Simulation summary

| Formula | Case | Theory | Remark | ΔE_pen of the molecule through the layer, relative to the free gas-phase molecule [eV] |
|---|---|---|---|---|
| Si2Cl6 on Co/Si-terminated CoSi(100) with preadsorbed acac (2.6 nm⁻²) | 1.56 nm² cell, acac: acetylacetonate | rev-vdW-DF2 | a rough estimate, and no saddle | 1.61 |
| TaF5 adsorbed on the Si-terminated (10-12) face of TaSi2 after preadsorption of 6.5 CH3 species per nm² | supercell area of 1.53 nm² | optB88-vdW//rev-vdW-DF2 | a rough estimate, and no saddle | 0.41 |
| AlCl3 adsorbed on (110)-oriented, Al/Ni-terminated NiAl after prior adsorption of 8.5 CO per nm² | supercell area of 0.94 nm² | r²SCAN+rVV10//rev-vdW-DF2 | a rough estimate, and no saddle; the path's top lies elsewhere | 0.27 |
| NbBr5 adsorbed on Si-terminated NbSi2(10-12) precovered with 5.2 I per nm² | 1.53 nm² cell | RPBE//rev-vdW-DF2 | a rough estimate, and no saddle; the path's top lies elsewhere | 2.27 |
| MoBr4 on Si-terminated tetragonal MoSi2(112) in the presence of preadsorbed chlorine (8.1 × 10¹⁴ atoms/cm²) | supercell area of 1.24 nm² | RPBE//rev-vdW-DF2 | the layer has a lower arrangement that the search missed; may include a further rebuilding of the surface; a rough estimate, and no saddle | 2.71 |
| Al(CH3)3 adsorbed on (110)-oriented, Al/Rh-terminated RhAl after prior adsorption of 3.0 PF3 per nm² | supercell area of 1.01 nm² | RPBE//rev-vdW-DF2 | a rough estimate, and no saddle | 0.53 |
| AlH(CH3)2 adsorbed on the Al-terminated (110) face of Al3Ta after preadsorption of 8.6 CH3O species per nm² | supercell area of 1.4 nm² | RPBE//rev-vdW-DF2 | the layer has a lower arrangement that the search missed; a rough estimate, and no saddle; the path's top lies elsewhere | 2.25 |
| Ir(acac)(CO)2 adsorbed on Ir(111) precovered with 5.0 C2H5 per nm² | 1.61 nm² cell, acac: acetylacetonate | r²SCAN+rVV10//rev-vdW-DF2 | a rough estimate, and no saddle | 0.36 |